Calculated properties

In the lab, KBr (Fm-3m) shows a band gap of 7.6 eV. According to WC, rock-salt KBr (Fm-3m) has a calculated band gap of 4.40 eV.
According to HSE12, a (111)-cut slab of Cr₂Pt₆B (~14 Å thick, indexed on the ordered crystal's axes, outermost Cr replaced by V) has a N(E) within ~0.2 eV of EF of 0.255 states/eV per atom, a near-EF spin polarization of -3.26 % and a highest spin moment of any atom of 3.639 μ_B.